Simulation summary

## clean tungsten (110) surface, reaction Mo(PhEt)2 → C16H19Mo* + H* (by C-H scission; Mo(PhEt)2 = bis(ethylbenzene)molybdenum) at a full inhibitor layer of pyridine (bound by pyridine → C5H4N* + ½ H2; 4.7 per nm²), surface cell area 1.48 nm²
optB88-vdW//r²SCAN+rVV10 results
remark: not checked against measurements; a structure isn't fully relaxed; the inhibitors move aside, over an unknown barrier
transition-state energy (relative to the separated reactants): 1.26 eV
shift of the transition-state energy by the inhibitor (inhibited less uninhibited surface, each at its best site): 4.15 eV
reaction energy (from the separated reactants to the adsorbed products): 0.83 eV

## dissociation of adsorbed AlCl₃I into adsorbed AlCl₂I and Cl on the Al/Sc-terminated Al₃Sc(111) surface
RPBE//rev-vdW-DF2 results
activation barrier from the adsorbed reactant: 0.34 eV